Simulation summary

HSE06-D3(BJ)//r2SCAN+rVV10 run on Ge(110), with one H on each top Ge atom, etch step (*Ge)(*GeH)2Ge• + Cl2(g) → (*Ge)(*GeH)2GeCl + Cl(g) (the dangling bond taking Cl from Cl2), 1.36 nm² cell (remark: not checked against measurements; without the halogen atom's spin-orbit coupling) finished: reactant adsorption energy (negative if bound) = -0.24 eV
HSE06-D3(BJ)//r2SCAN+rVV10 run on OH-terminated amorphous SiO2 (4.1 OH nm⁻²), reaction (O)2Sn(NMe2)2* + H2O → (O)2Sn(NMe2)(OH)* + HNMe2 (co-reactant's ligand exchange; following O-H* + Sn(NMe2)4 → O-Sn(NMe2)3* + HNMe2 and then O-H* + O-Sn(NMe2)3* → (O)2Sn(NMe2)2* + HNMe2; the grafted Sn is bonded to two O of the surface), 1.45 nm² cell (remark: not checked against measurements; one patch of a glass that a learned potential made) finished: reactant adsorption energy (negative if bound) = -0.65 eV, reaction energy with reactants and products at infinite separation = 0.00 eV, reaction energy at the best site found, after byproduct desorption and relative to the separated reactants = -0.25 eV, ΔE (separated reactants → adsorbed products, before desorption) = -1.42 eV, desorption energy E_des of the gaseous product = 1.43 eV
rev-vdW-DF2//r2SCAN+rVV10 run on Si(100)-(2×1), with one Br on each dimer atom, etch step (*Si)2(*SiBr)SiBr + F2(g) → (*Si)2SiBrF + *SiBrF (F2 breaking the Si-Si dimer bond), 1.18 nm² cell (remark: not checked against measurements) finished: reactant adsorption energy (negative if bound) = -0.25 eV, ΔE_rxn from isolated reactants to product = -6.03 eV, net energy change from non-interacting reactants to product at the preferred site among those tested = -6.13 eV
RPBE//r2SCAN+rVV10 run on β-Si3N4(0001) slab with 6.0 NH2 and 6.0 NH surface sites per nm², reaction Ta-N-H* + BCl3 → Ta-N-BCl2* + HCl (next cycle's ligand exchange; following N-H* + TaCl5 → N-TaCl4* + HCl and then N-TaCl4* + NH3 → N-TaCl3(NH2)* + HCl and then N-TaCl3(NH2)* + NH3 → N-TaCl2(NH2)2* + HCl and then N-TaCl2(NH2)2* + NH3 → N-TaCl(NH2)3* + HCl and then N-TaCl(NH2)3* + NH3 → N-Ta(NH2)4* + HCl; the grafted Ta is bonded to one NH of the surface), 1.50 nm² cell (remark: not checked against measurements) finished: reactant adsorption energy (negative if bound) = -1.05 eV, reaction energy with reactants and products at infinite separation = -0.20 eV, reaction energy at the best site found, after byproduct desorption and relative to the separated reactants = -0.38 eV, ΔE (separated reactants → adsorbed products, before desorption) = -0.92 eV, desorption energy E_des of the gaseous product = 0.71 eV